Relaxed structures from a DFT study of these cases:
- tetrakis(dimethylamido)hafnium adsorbed on a full inhibitor layer of phenylphosphonic acid (bound by PhPO3H2 + OH* → PC6H5O3* + H* + H2O; 3.3 per nm²) on amorphous HfO2 with 6.7 OH per nm²
- the reaction [C6H5O3P]H* + Hf(NMe2)4 → [C6H5O3P]Hf(NMe2)3* + HNMe2 (Hf(NMe2)4 = tetrakis(dimethylamido)hafnium) at a full inhibitor layer of phenylphosphonic acid (bound by PhPO3H2 + OH* → PC6H5O3* + H* + H2O; 3.3 per nm²) on amorphous HfO2 with 6.7 OH per nm²
- the reaction Hf(NMe2)4 → HfC8H24N4(H)* (in which the surface's O-H bond parts, with what it took from the surface in brackets; Hf(NMe2)4 = tetrakis(dimethylamido)hafnium) at a full inhibitor layer of phenylphosphonic acid (bound by PhPO3H2 + OH* → PC6H5O3* + H* + H2O; 3.3 per nm²) on amorphous HfO2 with 6.7 OH per nm²
- the reaction O-H* + Hf(NMe2)4 → O-Hf(NMe2)3* + HNMe2 (Hf(NMe2)4 = tetrakis(dimethylamido)hafnium) at a full inhibitor layer of phenylphosphonic acid (bound by PhPO3H2 + OH* → PC6H5O3* + H* + H2O; 3.3 per nm²) on amorphous HfO2 with 6.7 OH per nm²
- tetrakis(dimethylamido)hafnium adsorbed on a full inhibitor layer of phenylphosphonic acid (bound by PhPO3H2 + OH* → PC6H5O3* + H* + H2O; 3.3 per nm²), less one molecule per cell, on amorphous HfO2 with 6.7 OH per nm²
- the reaction Hf(NMe2)4 → HfC8H24N4(H)* (in which the surface's O-H bond parts, with what it took from the surface in brackets; Hf(NMe2)4 = tetrakis(dimethylamido)hafnium) at a full inhibitor layer of phenylphosphonic acid (bound by PhPO3H2 + OH* → PC6H5O3* + H* + H2O; 3.3 per nm²), less one molecule per cell, on amorphous HfO2 with 6.7 OH per nm²
- the reaction O-H* + Hf(NMe2)4 → O-Hf(NMe2)3* + HNMe2 (Hf(NMe2)4 = tetrakis(dimethylamido)hafnium) at a full inhibitor layer of phenylphosphonic acid (bound by PhPO3H2 + OH* → PC6H5O3* + H* + H2O; 3.3 per nm²), less one molecule per cell, on amorphous HfO2 with 6.7 OH per nm²
- the reaction [C6H5O3P]H* + Hf(NMe2)4 → [C6H5O3P]Hf(NMe2)3* + HNMe2 (Hf(NMe2)4 = tetrakis(dimethylamido)hafnium) at a full inhibitor layer of phenylphosphonic acid (bound by PhPO3H2 + OH* → PC6H5O3* + H* + H2O; 3.3 per nm²), less one molecule per cell, on amorphous HfO2 with 6.7 OH per nm²

They can include metastable forms and reference structures, such as a clean host or a free molecule. Learned potentials proposed many of the starting structures, and made any amorphous part.

A slab (C26H53Hf29N4O69P3), relaxed in r2SCAN+rVV10 with the first 49 atoms held:
184
Lattice="11.0452 0 0 -0.3012 10.8186 0 0 0 32.5" pbc="T T F"
H 3.936 6.808 6
O 4.147 7.473 6.655
H 0.503 1.544 7.021
H 2.618 3.776 7.005
O 1.034 0.885 7.479
O 1.971 3.436 7.627
H 6.892 8.544 7.691
O 1.544 9.102 7.869
O 9.528 8.735 8.066
Hf 3.057 7.979 8.209
H 4.377 10.627 8.22
O 2.018 6.307 8.3
O 4.565 9.685 8.312
O 6.901 8.257 8.61
Hf -0.088 9.996 8.559
O 10.165 4.413 8.75
Hf 2.333 1.742 8.914
O 4.261 1.958 8.916
Hf 1.026 4.792 8.981
H 6.879 6.044 8.958
O 9.872 0.572 9.287
O 6.962 5.309 9.578
O 7.571 2.533 9.751
Hf 8.725 8.243 9.782
O 1.72 0.124 9.932
Hf 5.617 9.168 10.042
O 1.548 3.061 10.13
Hf 8.717 4.309 10.109
O 3.958 7.954 10.117
Hf 5.618 2.347 10.356
O 9.403 6.454 10.389
O 10.53 9.066 10.431
O 5.564 0.263 10.567
Hf 8.797 1.012 10.78
O 7.66 9.826 10.836
O 0.983 5.385 10.872
O 5.046 4.194 10.951
O 6.887 7.56 10.973
O 9.74 2.813 11.216
Hf 6.206 5.764 11.69
O 1.466 8.172 11.661
Hf 0.733 10.249 11.7
Hf -0.152 6.857 11.828
Hf 0.517 3.438 11.92
O 7.726 4.499 11.956
O 4.279 2.079 12.061
O 6.846 1.814 12.203
Hf 3.387 7.977 12.179
O 5.192 9.052 12.168
O 10.07 0.143 12.202
O 1.06 1.482 12.349
O 4.143 6.14 12.36
O 2.885 10.224 12.511
O 10.283 5.021 12.62
Hf 5.271 0.34 12.673
Hf 3.969 3.917 12.803
O 9.386 8.078 12.756
Hf 7.347 8.732 12.779
O 2.039 4.04 13.195
O 6.714 6.926 13.425
Hf 7.559 3.165 13.538
O 5.776 4.444 13.603
O 6.73 10.505 13.595
O 0.524 9.829 13.761
Hf 10.846 1.041 13.964
O 8.923 1.759 13.983
O 0.446 6.803 13.966
O 0.01 3.123 14.224
O 2.955 8.184 14.293
H 5.673 4.951 14.466
Hf 2.42 10.253 14.523
O 3.903 2.826 14.61
O 8.181 4.835 14.588
Hf 10.191 5.086 14.639
O 4.52 0.282 14.651
Hf 10.063 8.523 14.688
O 7.919 8.701 14.874
O 1.706 1.184 14.998
O 6.625 2.121 15.004
Hf 1.933 3.22 15.182
Hf 8.018 0.402 15.257
O 3.212 5.204 15.261
Hf 7.444 6.663 15.32
O 9.652 10.475 15.252
Hf 2.042 6.829 15.468
O 9.478 6.772 15.554
O 5.76 5.805 15.905
O 0.853 5.032 15.963
Hf 4.955 1.798 16.059
O 0.517 8.206 16.196
O 9.603 4.18 16.605
H 0.996 8.969 16.566
O 2.39 9.86 16.599
O 6.532 0.335 16.666
O 9.058 1.68 16.656
H 0.27 4.787 16.71
O 3.199 3.105 16.935
H 6.568 3.695 17.005
Hf 4.27 5.179 17.026
O 0.4 2.591 17.059
P 9.935 2.803 17.201
O 5.652 3.461 17.199
O 2.91 6.737 17.337
H 6.081 10.41 17.274
O 7.472 7.318 17.369
H -0.008 10.551 17.387
H 2.791 2.731 17.725
O 4.17 0.68 17.761
P 2.883 10.358 17.964
H 0.804 5.849 18.052
H 10.34 6.772 18.179
O 5.942 9.065 18.303
H 1.77 4.221 18.439
H 1.027 8.226 18.415
C 0.18 10.786 18.427
H 7.471 1.982 18.467
O 5.313 6.636 18.548
P 6.506 7.608 18.487
H 4.96 9.138 18.565
C 0.188 6.436 18.712
O 3.464 9.178 18.759
H 9.445 0.033 18.902
C 1.781 0.092 18.914
C 9.36 2.909 18.924
C 8.083 2.432 19.241
N 3.626 4.873 19.249
N 0.974 7.585 19.204
C 10.451 0.162 19.28
C 2.348 4.159 19.359
H 2.498 3.093 19.581
H 4.747 3.122 19.636
H -0.11 5.839 19.57
Hf 3.255 7.057 19.648
H 0.104 3.737 19.726
H 5.636 4.626 19.848
H 10.188 8.43 19.804
C 10.141 3.432 19.946
C 4.666 4.154 20
C 7.439 7.656 20.015
H 7.82 5.529 20.105
C 1.992 0.512 20.232
H 1.719 4.559 20.15
C 0.12 8.205 20.228
H 7.269 9.789 20.202
C 7.613 2.484 20.549
C 10.664 0.54 20.596
H 3.002 0.623 20.61
C 7.946 6.489 20.595
C 7.654 8.882 20.65
H 0.562 9.111 20.62
H 4.497 10.158 20.585
H 6.625 2.1 20.778
N 4.555 8.086 20.942
H -0.007 7.484 21.026
C 0.909 0.754 21.066
H 4.472 4.123 21.078
H 9.817 0.709 21.246
C 9.681 3.478 21.255
C 4.626 9.452 21.404
H 5.265 6.185 21.544
N 2.381 6.41 21.481
C 8.408 3.012 21.561
H 2.604 4.318 21.796
C 8.596 6.553 21.821
H 2.092 8.488 21.844
C 5.121 7.192 21.943
C 8.311 8.936 21.872
H 5.6 9.657 21.868
H 10.334 3.853 22.036
H 1.073 1.088 22.084
H 3.869 9.687 22.174
C 2.31 5.228 22.309
H 8.962 5.645 22.277
H 6.104 7.545 22.267
C 2.045 7.525 22.354
H 8.442 9.889 22.369
C 8.771 7.77 22.467
H 8.043 3.043 22.582
H 1.289 5.066 22.702
H 4.502 7.1 22.843
H 1.029 7.427 22.768
H 2.964 5.322 23.194
H 2.721 7.59 23.22
H 9.267 7.807 23.43

A slab (C24H46Hf29N3O69P3), relaxed in r2SCAN+rVV10 with the first 49 atoms held:
174
Lattice="11.0452 0 0 -0.3012 10.8186 0 0 0 32.5" pbc="T T F"
H 3.936 6.808 6
O 4.147 7.473 6.655
H 0.503 1.544 7.021
H 2.618 3.776 7.005
O 1.034 0.885 7.479
O 1.971 3.436 7.627
H 6.892 8.544 7.691
O 1.544 9.102 7.869
O 9.528 8.735 8.066
Hf 3.057 7.979 8.209
H 4.377 10.627 8.22
O 2.018 6.307 8.3
O 4.565 9.685 8.312
O 6.901 8.257 8.61
Hf -0.088 9.996 8.559
O 10.165 4.413 8.75
Hf 2.333 1.742 8.914
O 4.261 1.958 8.916
Hf 1.026 4.792 8.981
H 6.879 6.044 8.958
O 9.872 0.572 9.287
O 6.962 5.309 9.578
O 7.571 2.533 9.751
Hf 8.725 8.243 9.782
O 1.72 0.124 9.932
Hf 5.617 9.168 10.042
O 1.548 3.061 10.13
Hf 8.717 4.309 10.109
O 3.958 7.954 10.117
Hf 5.618 2.347 10.356
O 9.403 6.454 10.389
O 10.53 9.066 10.431
O 5.564 0.263 10.567
Hf 8.797 1.012 10.78
O 7.66 9.826 10.836
O 0.983 5.385 10.872
O 5.046 4.194 10.951
O 6.887 7.56 10.973
O 9.74 2.813 11.216
Hf 6.206 5.764 11.69
O 1.466 8.172 11.661
Hf 0.733 10.249 11.7
Hf -0.152 6.857 11.828
Hf 0.517 3.438 11.92
O 7.726 4.499 11.956
O 4.279 2.079 12.061
O 6.846 1.814 12.203
Hf 3.387 7.977 12.179
O 5.192 9.052 12.168
O 10.067 0.143 12.201
O 1.054 1.487 12.353
O 4.145 6.132 12.36
O 2.883 10.219 12.523
O 10.295 5.024 12.648
Hf 5.251 0.334 12.676
O 9.388 8.08 12.745
Hf 3.963 3.919 12.814
Hf 7.341 8.74 12.773
O 2.032 4.03 13.214
O 6.726 6.92 13.421
Hf 7.556 3.157 13.536
O 5.779 4.43 13.608
O 6.717 10.506 13.605
O 0.52 9.835 13.749
Hf 10.842 1.037 13.962
O 8.915 1.749 13.98
O 0.453 6.814 13.961
O 0.001 3.116 14.245
O 2.989 8.17 14.251
H 5.694 4.939 14.472
O 4.503 0.302 14.64
O 3.89 2.831 14.644
O 8.199 4.807 14.623
Hf 2.411 10.218 14.559
Hf 10.198 5.068 14.674
Hf 10.06 8.532 14.667
O 7.929 8.702 14.848
O 1.712 1.158 15.011
O 6.622 2.109 15.02
Hf 1.915 3.201 15.214
O 3.249 5.235 15.232
O 9.642 10.474 15.247
Hf 8.007 0.405 15.266
Hf 7.465 6.669 15.305
Hf 2.045 6.839 15.4
O 9.49 6.775 15.55
O 5.81 5.772 15.9
O 0.867 5.058 15.985
Hf 4.939 1.794 16.063
O 0.601 8.267 16.088
O 9.082 1.686 16.649
O 2.658 9.771 16.573
O 6.5 0.297 16.673
O 9.637 4.164 16.712
H 0.368 4.871 16.802
H 6.553 3.701 16.942
H 0.639 8.71 16.942
O 0.473 2.556 16.965
O 3.16 3.237 16.974
Hf 4.288 5.19 16.988
H 0.173 10.701 17.061
P 10.016 2.761 17.208
O 5.649 3.468 17.19
O 2.898 6.786 17.275
O 7.509 7.453 17.303
H 6.158 10.46 17.384
O 4.056 0.815 17.805
H 2.766 2.874 17.776
H 0.529 6.575 17.919
P 2.956 10.342 17.949
C 0.191 10.531 18.13
H 9.106 10.326 18.257
O 5.298 6.831 18.368
P 6.596 7.644 18.477
O 6.211 9.163 18.644
H 7.554 2.366 18.657
H 5.202 9.287 18.75
O 3.71 9.278 18.792
C 10.038 10.336 18.809
C 1.402 10.523 18.825
C 9.668 2.64 18.987
H 1.732 4.422 18.97
C 0.211 6.588 18.957
H 10.395 7.266 19.028
H 8.249 5.385 19.168
H 10.888 5.584 19.225
N 3.741 4.993 19.301
Hf 3.267 7.19 19.334
C 8.348 2.409 19.395
H 0.654 2.744 19.635
H 2.792 3.11 19.558
C 2.568 4.19 19.629
H 5.098 3.404 19.657
N 1.291 7.018 19.826
H 5.778 5.018 19.903
C 10.672 2.643 19.951
C 4.883 4.414 20.027
C 7.439 7.211 19.983
C 8.133 6.003 20.053
C 10.038 10.182 20.187
C 1.387 10.413 20.219
C 8.05 2.183 20.732
H 2.226 4.351 20.663
H 9.105 10.027 20.713
H 2.319 10.399 20.769
C 0.187 10.261 20.894
H 7.024 1.997 21.028
H 6.821 8.968 21.041
H 4.677 4.337 21.101
C 7.336 8.02 21.113
H 4.457 9.81 21.088
C 0.795 7.065 21.191
H -0.158 7.604 21.24
N 3.944 7.776 21.211
C 10.376 2.422 21.292
H 9.242 4.672 21.302
C 8.694 5.601 21.255
H 0.602 6.051 21.582
C 9.065 2.185 21.685
H 3.474 5.816 21.849
H 1.504 7.565 21.849
C 4.271 9.036 21.834
H 0.132 2.405 22.022
H 0.185 10.17 21.974
C 3.921 6.738 22.228
C 7.899 7.613 22.315
C 8.568 6.397 22.387
H 5.161 8.956 22.475
H 3.454 9.381 22.491
H 4.931 6.499 22.594
H 8.833 2 22.728
H 3.319 7.045 23.098
H 7.817 8.247 23.191
H 9.013 6.078 23.323

A slab (C18H29Hf28O69P3), relaxed in r2SCAN+rVV10 with the first 49 atoms held:
147
Lattice="11.0452 0 0 -0.3012 10.8186 0 0 0 30" pbc="T T F"
H 3.936 6.808 6
O 4.147 7.473 6.655
H 0.503 1.544 7.021
H 2.618 3.776 7.005
O 1.034 0.885 7.479
O 1.971 3.436 7.627
H 6.892 8.544 7.691
O 1.544 9.102 7.87
O 9.528 8.735 8.066
Hf 3.057 7.979 8.209
H 4.377 10.627 8.22
O 2.018 6.307 8.3
O 4.565 9.685 8.312
O 6.901 8.257 8.61
Hf -0.088 9.996 8.559
O 10.165 4.413 8.75
Hf 2.333 1.742 8.914
O 4.261 1.958 8.916
Hf 1.026 4.792 8.981
H 6.879 6.044 8.958
O 9.872 0.572 9.287
O 6.962 5.309 9.578
O 7.571 2.533 9.751
Hf 8.725 8.243 9.782
O 1.72 0.124 9.932
Hf 5.617 9.168 10.042
O 1.548 3.061 10.13
Hf 8.717 4.309 10.109
O 3.958 7.954 10.117
Hf 5.618 2.347 10.356
O 9.403 6.454 10.389
O 10.53 9.066 10.431
O 5.564 0.263 10.567
Hf 8.797 1.012 10.78
O 7.66 9.826 10.836
O 0.983 5.385 10.872
O 5.046 4.194 10.951
O 6.887 7.56 10.973
O 9.74 2.813 11.216
Hf 6.206 5.764 11.69
O 1.466 8.172 11.661
Hf 0.733 10.249 11.7
Hf -0.152 6.857 11.828
Hf 0.517 3.438 11.92
O 7.726 4.499 11.956
O 4.279 2.079 12.061
O 6.846 1.814 12.203
Hf 3.387 7.977 12.179
O 5.192 9.052 12.168
O 10.032 0.153 12.228
O 1.039 1.466 12.33
O 4.136 6.12 12.354
O 2.865 10.203 12.54
O 10.292 5.029 12.625
Hf 5.243 0.317 12.661
Hf 3.973 3.929 12.817
O 9.373 8.089 12.765
Hf 7.331 8.743 12.787
O 2.051 3.982 13.21
O 6.688 6.943 13.43
Hf 7.559 3.152 13.536
O 5.783 4.367 13.594
O 6.712 10.51 13.626
O 0.507 9.83 13.742
O 0.432 6.821 13.924
Hf 10.849 1.042 13.967
O 8.927 1.766 14.101
O 0.019 3.132 14.154
O 3.009 8.16 14.236
H 5.731 4.908 14.498
O 8.166 4.892 14.505
O 4.482 0.287 14.592
Hf 2.39 10.183 14.598
Hf 10.15 5.043 14.658
Hf 10.044 8.546 14.673
O 3.886 2.855 14.821
O 7.914 8.702 14.903
O 1.746 1.146 14.961
O 6.68 2.115 15.094
O 3.188 5.255 15.115
Hf 1.875 3.197 15.247
Hf 8.008 0.373 15.325
Hf 7.459 6.655 15.326
Hf 1.991 6.82 15.273
O 9.646 10.482 15.273
O 9.5 6.783 15.567
O 5.783 5.611 15.72
Hf 4.998 1.688 16.015
O 0.784 5.093 15.979
O 0.706 8.379 16.007
O 9.465 3.962 16.393
O 6.384 0.107 16.635
O 2.864 9.774 16.642
O 0.305 2.361 16.694
O 8.926 1.536 16.944
H 0.615 4.936 16.916
Hf 4.282 5.11 16.857
H 0.685 8.724 16.909
H 5.859 10.023 16.946
P 9.912 2.699 17.12
H 0.399 0.12 17.216
O 2.713 3.712 17.192
O 2.928 6.772 17.159
O 5.399 3.341 17.326
H 6.341 3.544 17.385
O 7.409 7.027 17.407
O 3.568 1.205 17.586
H 3.239 7.559 17.62
O 5.421 8.499 17.687
H 2.781 2.942 17.776
P 2.931 10.575 17.946
H 9.137 9.838 18.127
C 0.165 10.383 18.144
P 6.186 7.316 18.278
H 9.905 5.275 18.387
O 5.274 6.079 18.411
H 4.647 9.297 18.432
C 10.078 9.762 18.66
C 1.391 10.264 18.81
C 9.949 3.174 18.862
O 3.993 10.002 18.906
C 10.01 4.536 19.176
H 9.934 1.183 19.673
H 6.414 9.857 19.691
C 10.002 2.239 19.897
C 6.719 7.736 19.937
C 10.151 9.05 19.853
C 1.444 9.591 20.036
H 9.275 8.542 20.233
C 6.722 9.066 20.365
C 10.156 4.95 20.494
H 7.14 5.697 20.482
H 2.392 9.496 20.548
C 0.302 9 20.557
H 10.198 6.009 20.719
C 7.138 6.73 20.81
C 10.141 2.656 21.215
C 10.228 4.011 21.515
H 0.355 8.466 21.499
C 7.121 9.381 21.658
H 10.186 1.918 22.008
H 7.115 10.415 21.983
C 7.551 7.052 22.096
H 10.348 4.334 22.544
C 7.536 8.376 22.523
H 7.879 6.265 22.766
H 7.848 8.624 23.531

A slab (C26H53Hf29N4O69P3), relaxed in r2SCAN+rVV10 with the first 49 atoms held:
184
Lattice="11.0452 0 0 -0.3012 10.8186 0 0 0 32.5" pbc="T T F"
H 3.936 6.808 6
O 4.147 7.473 6.655
H 0.503 1.544 7.021
H 2.618 3.776 7.005
O 1.034 0.885 7.479
O 1.971 3.436 7.627
H 6.892 8.544 7.691
O 1.544 9.102 7.869
O 9.528 8.735 8.066
Hf 3.057 7.979 8.209
H 4.377 10.627 8.22
O 2.018 6.307 8.3
O 4.565 9.685 8.312
O 6.901 8.257 8.61
Hf -0.088 9.996 8.559
O 10.165 4.413 8.75
Hf 2.333 1.742 8.914
O 4.261 1.958 8.916
Hf 1.026 4.792 8.981
H 6.879 6.044 8.958
O 9.872 0.572 9.287
O 6.962 5.309 9.578
O 7.571 2.533 9.751
Hf 8.725 8.243 9.782
O 1.72 0.124 9.932
Hf 5.617 9.168 10.042
O 1.548 3.061 10.13
Hf 8.717 4.309 10.109
O 3.958 7.954 10.117
Hf 5.618 2.347 10.356
O 9.403 6.454 10.389
O 10.53 9.066 10.431
O 5.564 0.263 10.567
Hf 8.797 1.012 10.78
O 7.66 9.826 10.836
O 0.983 5.385 10.872
O 5.046 4.194 10.951
O 6.887 7.56 10.973
O 9.74 2.813 11.216
Hf 6.206 5.764 11.69
O 1.466 8.172 11.661
Hf 0.733 10.249 11.7
Hf -0.152 6.857 11.828
Hf 0.517 3.438 11.92
O 7.726 4.499 11.956
O 4.279 2.079 12.061
O 6.846 1.814 12.203
Hf 3.387 7.977 12.179
O 5.192 9.052 12.168
O 10.017 0.159 12.232
O 1.034 1.466 12.343
O 4.143 6.128 12.351
O 10.292 5.027 12.628
O 2.85 10.195 12.563
Hf 5.241 0.321 12.673
Hf 3.975 3.917 12.838
O 9.373 8.096 12.776
Hf 7.322 8.74 12.805
O 2.047 4.002 13.211
O 6.717 6.923 13.437
Hf 7.575 3.155 13.516
O 5.798 4.395 13.585
O 0.486 9.83 13.73
O 6.7 10.503 13.669
O 0.435 6.812 13.912
Hf 10.813 1.026 13.97
O 8.925 1.798 14.137
O 0.025 3.12 14.159
O 3.038 8.147 14.231
H 5.751 4.923 14.466
O 8.198 4.887 14.527
O 4.461 0.281 14.594
Hf 2.377 10.143 14.623
Hf 10.182 5.037 14.66
Hf 10.033 8.567 14.673
O 3.873 2.845 14.791
O 7.91 8.648 14.921
O 1.726 1.098 14.995
O 6.643 2.171 15.037
O 3.26 5.309 15.061
Hf 1.898 3.14 15.22
Hf 1.987 6.811 15.226
Hf 7.499 6.636 15.335
O 9.595 10.483 15.282
Hf 7.925 0.435 15.393
O 9.556 6.792 15.597
O 5.817 5.652 15.756
O 0.841 5.064 15.941
O 0.828 8.499 15.907
Hf 5.046 1.597 16.053
O 9.521 4.002 16.442
O 6.415 0.261 16.702
O 0.358 2.37 16.717
O 3.052 9.744 16.668
Hf 4.258 5.13 16.79
H 0.792 8.764 16.834
H 0.698 4.928 16.886
O 8.974 1.593 17.017
H 6.343 3.618 17.1
H 0.559 0.247 17.203
P 9.984 2.739 17.155
O 2.744 3.681 17.171
O 2.792 6.701 17.166
O 5.414 3.394 17.259
O 7.496 6.814 17.525
O 3.666 1.154 17.726
H 2.83 2.899 17.737
H 9.294 9.746 17.689
H 2.974 7.437 17.756
C 0.275 10.345 18.014
P 3.06 10.493 17.998
O 5.121 6.271 18.335
C 10.182 9.594 18.289
H 9.551 5.267 18.456
H 6.557 0.207 18.621
P 6.436 7.001 18.586
H 5.308 8.953 18.637
C 1.455 10.104 18.727
O 6.213 8.541 18.752
H 7.41 2.357 18.874
C 10.111 3.237 18.895
O 4.082 9.897 18.989
H 8.782 0.501 19.145
C 9.878 4.576 19.227
H 5.707 2.309 19.329
C 10.193 8.626 19.287
H 9.327 7.993 19.432
N 6.741 0.49 19.6
C 6.7 1.961 19.605
H 10.736 1.325 19.662
H 6.282 4.445 19.809
C 1.425 9.198 19.792
C 8.119 0.081 19.899
C 10.513 2.358 19.904
H 7.894 9.82 19.865
H 3.928 2.665 20.014
H 2.198 2.324 20.088
C 0.279 8.468 20.076
C 6.94 6.443 20.218
H 4.038 7.605 20.159
H 2.316 9.033 20.377
C 10.043 5.016 20.535
H 6.973 2.312 20.598
C 6.679 5.116 20.561
C 3.126 2.336 20.676
H 9.841 6.05 20.782
H 8.41 0.455 20.879
H 0.296 7.742 20.88
H 7.578 8.353 20.965
Hf 4.718 10.669 20.982
C 10.643 2.795 21.216
C 7.408 7.313 21.202
C 3.985 7.57 21.246
N 3.41 1.035 21.251
H 3.001 3.098 21.461
C 10.414 4.128 21.534
H 2.965 7.253 21.52
H 4.662 6.779 21.59
H 1.405 0.499 21.659
N 4.315 8.848 21.849
C 6.876 4.672 21.859
H 10.939 2.098 21.99
H 6.65 3.647 22.12
C 2.364 0.64 22.176
C 7.615 6.868 22.501
H 7.195 9.832 22.51
N 6.069 0.556 22.62
H 10.517 4.471 22.558
H 2.311 10.516 22.668
C 7.343 5.546 22.833
H 2.216 1.404 22.954
H 4.841 2.177 23.145
C 6.921 10.676 23.147
H 8.104 0.513 23.236
H 7.968 7.56 23.257
C 4.243 8.7 23.294
C 5.661 1.586 23.552
H 3.246 8.346 23.602
H 4.97 7.956 23.655
H 6.492 2.267 23.8
H 7.484 5.199 23.85
H 4.437 9.645 23.8
H 6.722 10.271 24.153
H 5.327 1.153 24.512

A slab (C26H53Hf29N4O69P3), relaxed in r2SCAN+rVV10 with the first 49 atoms held:
184
Lattice="11.0452 0 0 -0.3012 10.8186 0 0 0 32.5" pbc="T T F"
H 3.936 6.808 6
O 4.147 7.473 6.655
H 0.503 1.544 7.021
H 2.618 3.776 7.005
O 1.034 0.885 7.479
O 1.971 3.436 7.627
H 6.892 8.544 7.691
O 1.544 9.102 7.869
O 9.528 8.735 8.066
Hf 3.057 7.979 8.209
H 4.377 10.627 8.22
O 2.018 6.307 8.3
O 4.565 9.685 8.312
O 6.901 8.257 8.61
Hf -0.088 9.996 8.559
O 10.165 4.413 8.75
Hf 2.333 1.742 8.914
O 4.261 1.958 8.916
Hf 1.026 4.792 8.981
H 6.879 6.044 8.958
O 9.872 0.572 9.287
O 6.962 5.309 9.578
O 7.571 2.533 9.751
Hf 8.725 8.243 9.782
O 1.72 0.124 9.932
Hf 5.617 9.168 10.042
O 1.548 3.061 10.13
Hf 8.717 4.309 10.109
O 3.958 7.954 10.117
Hf 5.618 2.347 10.356
O 9.403 6.454 10.389
O 10.53 9.066 10.431
O 5.564 0.263 10.567
Hf 8.797 1.012 10.78
O 7.66 9.826 10.836
O 0.983 5.385 10.872
O 5.046 4.194 10.951
O 6.887 7.56 10.973
O 9.74 2.813 11.216
Hf 6.206 5.764 11.69
O 1.466 8.172 11.661
Hf 0.733 10.249 11.7
Hf -0.152 6.857 11.828
Hf 0.517 3.438 11.92
O 7.726 4.499 11.956
O 4.279 2.079 12.061
O 6.846 1.814 12.203
Hf 3.387 7.977 12.179
O 5.192 9.052 12.168
O 10.018 0.16 12.232
O 1.034 1.467 12.344
O 4.143 6.128 12.351
O 10.291 5.026 12.628
O 2.85 10.196 12.564
Hf 5.241 0.32 12.673
Hf 3.974 3.916 12.836
O 9.373 8.097 12.775
Hf 7.322 8.739 12.806
O 2.047 4.004 13.21
O 6.718 6.922 13.435
Hf 7.576 3.155 13.515
O 5.797 4.396 13.583
O 0.486 9.832 13.73
O 6.701 10.503 13.671
O 0.437 6.811 13.912
Hf 10.815 1.027 13.972
O 8.927 1.801 14.137
O 0.027 3.121 14.162
O 3.038 8.147 14.23
H 5.747 4.924 14.462
O 8.197 4.887 14.529
O 4.462 0.281 14.595
Hf 2.377 10.144 14.623
Hf 10.182 5.038 14.66
Hf 10.032 8.567 14.673
O 3.873 2.845 14.786
O 7.909 8.643 14.921
O 1.726 1.099 14.997
O 6.641 2.172 15.034
O 3.253 5.304 15.069
Hf 1.9 3.145 15.221
Hf 1.987 6.813 15.228
Hf 7.499 6.635 15.336
O 9.592 10.483 15.279
Hf 7.924 0.441 15.394
O 9.556 6.792 15.596
O 5.811 5.66 15.757
O 0.838 5.066 15.944
O 0.827 8.5 15.907
Hf 5.042 1.602 16.051
O 9.522 4.006 16.446
O 6.413 0.269 16.705
O 0.36 2.375 16.721
O 3.055 9.738 16.665
Hf 4.259 5.132 16.795
H 0.791 8.768 16.834
H 0.683 4.932 16.887
O 8.975 1.596 17.017
H 6.347 3.617 17.11
H 0.56 0.259 17.211
P 9.984 2.742 17.157
O 2.749 3.676 17.17
O 2.794 6.704 17.169
O 5.417 3.396 17.261
O 7.501 6.804 17.529
O 3.665 1.149 17.723
H 2.828 2.894 17.738
H 9.292 9.76 17.688
H 2.978 7.444 17.754
C 0.275 10.348 18.015
P 3.061 10.486 17.995
O 5.124 6.269 18.342
C 10.179 9.6 18.287
H 9.553 5.269 18.465
H 6.535 0.249 18.615
P 6.439 7.002 18.586
H 5.309 8.956 18.634
O 6.215 8.543 18.732
C 1.456 10.096 18.722
H 7.416 2.383 18.895
C 10.105 3.236 18.899
O 4.082 9.892 18.988
H 8.767 0.514 19.133
C 9.873 4.574 19.235
C 10.19 8.622 19.274
H 5.719 2.355 19.379
H 9.321 7.991 19.416
N 6.728 0.514 19.599
C 6.712 1.986 19.631
H 10.721 1.319 19.662
H 6.267 4.463 19.837
C 1.426 9.178 19.777
H 7.86 9.817 19.802
C 8.103 0.077 19.877
C 10.498 2.352 19.907
H 3.91 2.649 19.999
H 2.18 2.301 20.056
C 0.278 8.451 20.057
C 6.943 6.459 20.224
H 4.064 7.609 20.166
H 2.318 9.003 20.359
C 10.027 5.007 20.547
H 7.008 2.315 20.625
C 6.672 5.137 20.581
C 3.101 2.322 20.654
H 9.824 6.041 20.797
H 8.406 0.412 20.868
H 0.294 7.715 20.853
H 7.6 8.371 20.951
Hf 4.707 10.679 20.978
N 3.385 1.026 21.241
C 10.616 2.782 21.222
C 7.419 7.335 21.198
C 4 7.577 21.252
H 2.964 3.088 21.434
C 10.388 4.114 21.545
H 2.979 7.255 21.518
H 1.38 0.478 21.625
H 4.679 6.792 21.608
C 6.867 4.705 21.883
N 4.316 8.859 21.853
H 10.905 2.08 21.996
C 2.332 0.625 22.154
H 6.632 3.685 22.155
C 7.624 6.901 22.502
H 7.17 9.857 22.514
N 6.042 0.58 22.621
H 10.482 4.452 22.571
H 2.282 10.504 22.649
C 7.339 5.587 22.848
H 2.171 1.39 22.93
H 4.805 2.195 23.139
C 6.9 10.708 23.145
H 8.082 0.548 23.222
H 7.982 7.599 23.251
C 4.238 8.717 23.298
C 5.628 1.607 23.55
H 3.241 8.358 23.601
H 4.968 7.978 23.665
H 6.455 2.292 23.801
H 4.424 9.666 23.8
H 7.479 5.249 23.869
H 6.708 10.312 24.156
H 5.291 1.173 24.508
